{"formula": "InPS4", "sg": "I-4", "case": "at 1 GPa", "xc": "GGA-PBE", "hole effective mass (harmonic mean over directions) [m_e]": 0.846}
{"formula": "ordered Ge0.1Si0.9", "sg": "I-4m2", "case": "under uniaxial strain of +1.6% in the [100] direction", "xc": "GGA-PBEsol", "remark": "doubtful: the gap is so narrow that the bands may be inverted", "hole effective mass (harmonic mean over directions) [m_e]": 0.210}
{"formula": "MoWS3Se", "sg": "P3m1", "case": "(0001) biaxial strain, ε∥ = +2.4%, ε⊥ = 0", "xc": "LAK", "hole effective mass (harmonic mean over directions) [m_e]": 0.655}
{"formula": "ordered In0.25Ga0.75Se", "sg": "P3m1", "xc": "DFT-LDA", "hole effective mass (harmonic mean over directions) [m_e]": 0.121}
{"formula": "Ga2ScLaO6", "sg": "P4/mmm", "xc": "GGA-PBE", "remark": "doubtful", "hole effective mass (harmonic mean over directions) [m_e]": 1.457}
{"formula": "TiZrSn2O6", "sg": "Pmm2", "xc": "DFT-LDA", "remark": "doubtful", "hole effective mass (harmonic mean over directions) [m_e]": 0.456}
{"formula": "Ga6In2Te3Se5", "sg": "P3m1", "case": "at 2 GPa", "xc": "vdW-DF-cx", "hole effective mass (harmonic mean over directions) [m_e]": 0.096}
{"formula": "Zr3SiO8", "sg": "P2/m", "case": "constrained to the Sn3SiO8 lattice", "xc": "LAK", "hole effective mass (harmonic mean over directions) [m_e]": 2.344}
{"formula": "GeSi2", "sg": "P3m1", "case": "under uniaxial strain of -1% in the [0001] direction", "xc": "r²SCAN", "hole effective mass (harmonic mean over directions) [m_e]": 0.190, "strain energy [meV atom⁻¹]": 1.201, "uniaxial tensile stress (negative in compression) [GPa]": -1.843}
{"formula": "HfZnO3", "sg": "R3c", "xc": "TPSS", "hole effective mass (harmonic mean over directions) [m_e]": 2.673}
{"formula": "BaCaHf2O6", "sg": "Imm2", "xc": "GGA-PBEsol", "remark": "doubtful", "hole effective mass (harmonic mean over directions) [m_e]": 0.965}
{"formula": "TaSbO5", "sg": "Pm", "xc": "GLLB-SC", "hole effective mass (harmonic mean over directions) [m_e]": 2.328}
{"formula": "tin dioxide (SnO2)", "case": "nanosheet, uniaxially strained in-plane by +2%, normal to a shortest lattice vector", "xc": "rSCAN", "remark": "doubtful", "hole effective mass (harmonic mean over directions) [m_e]": 3.528}
{"formula": "GaAlSc4N6", "sg": "C2", "xc": "DFT-LDA", "hole effective mass (harmonic mean over directions) [m_e]": 0.472}
{"formula": "PbSi5C4Ge2", "sg": "R3", "xc": "mBJ", "hole effective mass (harmonic mean over directions) [m_e]": 0.436}
{"formula": "InScYN3", "sg": "I4mm", "case": "ε_biax = +1% in the (100) plane", "xc": "GLLB-SC", "hole effective mass (harmonic mean over directions) [m_e]": 0.474}
{"formula": "YLuTa2O8", "sg": "C2", "case": "+1% uniaxial strain along [010]", "xc": "GGA-PBEsol", "hole effective mass (harmonic mean over directions) [m_e]": 1.833, "strain energy [meV atom⁻¹]": 0.651, "uniaxial tensile stress (negative in compression) [GPa]": 1.996}
{"formula": "Pb2HfSnO6", "sg": "Pmm2", "xc": "GGA-PBE", "remark": "doubtful", "hole effective mass (harmonic mean over directions) [m_e]": 0.679}
{"formula": "AlB2N3", "sg": "Cmc21", "case": "at 4 GPa", "xc": "optB88-vdW", "remark": "doubtful", "hole effective mass (harmonic mean over directions) [m_e]": 1.114}
{"formula": "PbAg2AsI", "sg": "P3m1", "xc": "GGA-PBE", "hole effective mass (harmonic mean over directions) [m_e]": 0.274, "polycrystalline shear modulus in the Voigt-Reuss-Hill approximation [GPa]": 11.39, "Young's modulus (Voigt–Reuss–Hill average) [GPa]": 30.48, "C11 [GPa]": 54.14, "C12 [GPa]": 24.41}
{"formula": "Al3Y2BN6", "sg": "Cm", "xc": "GLLB-SC", "hole effective mass (harmonic mean over directions) [m_e]": 1.171}
{"formula": "theta-alumina", "case": "under uniaxial strain of +1.5% in the [010] direction", "xc": "GGA-PBE", "remark": "doubtful", "hole effective mass (harmonic mean over directions) [m_e]": 4.746}
{"formula": "potassium cadmium trichloride (KCdCl3)", "sg": "Pm-3m", "xc": "LAK", "remark": "doubtful", "hole effective mass (harmonic mean over directions) [m_e]": 0.651}
{"formula": "Ge2As2Te5", "sg": "P-3m1", "xc": "GLLB-SC", "remark": "doubtful: the k-points may have missed a band edge, or a crossing of bands", "hole effective mass (harmonic mean over directions) [m_e]": 0.076}
{"formula": "Al5GaP3As3", "sg": "P3m1", "case": "ε_biax = -1% in the (0001) plane", "xc": "DFT-LDA", "hole effective mass (harmonic mean over directions) [m_e]": 0.294, "strain energy [meV atom⁻¹]": 2.430, "half-trace of the in-plane stress tensor (compression negative) [GPa]": -1.871}
{"formula": "β-germanium nitride", "case": "ε_biax = +1% in the (0001) plane", "xc": "GGA-PBE", "remark": "doubtful", "hole effective mass (harmonic mean over directions) [m_e]": 4.053, "strain energy [meV atom⁻¹]": 3.047}
{"formula": "cesium strontium bromide (CsSrBr3)", "sg": "P1", "case": "at 2 GPa", "xc": "PBE+D3(BJ)", "remark": "doubtful", "hole effective mass (harmonic mean over directions) [m_e]": 1.547}
{"formula": "AlGa2InP4", "sg": "Pm", "case": "+2% strain along [001], no Poisson relaxation", "xc": "DFT-LDA", "hole effective mass (harmonic mean over directions) [m_e]": 0.226}
{"formula": "In2GaAlAs4", "sg": "Pmm2", "case": "-2.4% biaxial strain in the (100) plane", "xc": "PBE+D4", "remark": "doubtful: the gap is so narrow that the bands may be inverted", "hole effective mass (harmonic mean over directions) [m_e]": 0.070}
{"formula": "Al2GaN3", "sg": "C222", "case": "at 7.5 GPa", "xc": "GGA-PBEsol", "hole effective mass (harmonic mean over directions) [m_e]": 0.629}
{"formula": "ordered Hf0.5Ti0.5O2", "sg": "C2/m", "case": "under uniaxial strain of +1.5% in the [010] direction", "xc": "GGA-PBEsol", "remark": "doubtful", "hole effective mass (harmonic mean over directions) [m_e]": 1.780}
{"formula": "GaAl6NAs6", "sg": "Cm", "xc": "rSCAN", "hole effective mass (harmonic mean over directions) [m_e]": 0.259}